Calculated properties

compound & symmetry & case & functional & remark & E(pair) − E(isolated defects) [eV] \\
\hline
FeIr$_3$Ag$_2$Rh$_{10}$ & P4mm & middle dopant pair & BEEF-vdW & doubtful: it includes the strain energy of another functional's geometry & 0.352 \\
AuSi$_7$C$_8$ & Cm & distant dopant pair & r2SCAN meta-GGA & - & -1.658 \\
Cd$_4$Zn$_3$SeS$_6$ & C2 & dopants close together & vdW-DF2 & doubtful: it includes the strain energy of another functional's geometry & -0.015 \\
AgPd11Cu4B2 & P4/mmm & middle pair & PET-MAD-S 1.6 (machine-learned potential) & - & 0.156 \\
Ta16V2N9 & Cm & far pair & optB88-vdW & doubtful: it includes the strain energy of another functional's geometry & -0.034 \\
Yb$_9$Si$_{13}$Ge$_2$ & Cm & middle dopant pair & DFT (PBEsol) & - & -0.020 \\
Ta$_4$CrMo$_5$C$_4$N$_6$ & Cm & middle dopant pair & r2SCAN meta-GGA & doubtful: the cells may differ in a second way, such as a distortion that only some of them made, so their differences needn't come from the stated change & -0.753 \\
Zr$_{10}$Mo$_{10}$B$_2$C$_{13}$ & P1 & middle dopant pair & PET-OMat-S (machine-learned potential) & doubtful: the cells may differ in a second way, such as a distortion that only some of them made, so their differences needn't come from the stated change & 0.345 \\
Ga$_{19}$Pb$_2$N$_9$P$_{12}$ & P1 & dopants close together & HSE06 hybrid DFT & doubtful: it includes the strain energy of another functional's geometry & -2.951 \\
Cs$_4$In$_2$SeCl$_9$ & Cm & dopants close together & r2SCAN meta-GGA & doubtful: the cells may be in different spin or electronic states, so their differences needn't come from the stated change & -2.273 \\
Zr$_5$TaCoGa$_2$ & Ama2 & distant dopant pair & r²SCAN+SOC & doubtful: it includes the strain energy of another functional's geometry & 0.014 \\
ZrMo3S7Cl & P1 & middle pair & r²SCAN-L & doubtful: it includes the strain energy of another functional's geometry & 0.426 \\